Simulation summary

dinickel boride in No. 140, +2% equibiaxial strain in (001) by GGA-PBEsol (remark: without LO-TO splitting) → top optical phonon 464 cm⁻¹
Ag2O3 in Fdd2, -3% biaxial strain in the (100) plane by HSE06 hybrid DFT (remark: without LO-TO splitting) → top optical phonon 634 cm⁻¹
RbInO2 in No. 166 by GGA-PBEsol (remark: without LO-TO splitting) → top optical phonon 463 cm⁻¹
InAlB2P4 in No. 25, external pressure of 10 GPa by r2SCAN meta-GGA (remark: without LO-TO splitting) → top optical phonon 706 cm⁻¹
TiNbMoAl in No. 99 by r2SCAN meta-GGA (remark: without LO-TO splitting) → top optical phonon 314 cm⁻¹
Hf4GaC2Se in No. 187 by PET-OMAD-S (machine-learned potential) (remark: without LO-TO splitting) → top optical phonon 589 cm⁻¹
Mg2Zn2SnPbO8 in No. 12 by SevenNet-l3i5 (machine-learned potential) (remark: without LO-TO splitting) → top optical phonon 581 cm⁻¹
ZrScAg8 in No. 83 by r2SCAN meta-GGA (remark: without LO-TO splitting) → top optical phonon 213 cm⁻¹
CuAu-type NiPt by r2SCAN meta-GGA (remark: without LO-TO splitting) → top optical phonon 236 cm⁻¹
TiAgCu4 in No. 216, sheared by +1.5% between the [001] and [110] axes by EAM (force field) (remark: without LO-TO splitting) → top optical phonon 357 cm⁻¹
LaTlSSe in No. 187 by r2SCAN meta-GGA (remark: without LO-TO splitting) → top optical phonon 250 cm⁻¹
Rb3RhH6 in No. 225, uniaxially strained by -0.8% along [110] by r2SCAN meta-GGA (remark: without LO-TO splitting) → top optical phonon 1937 cm⁻¹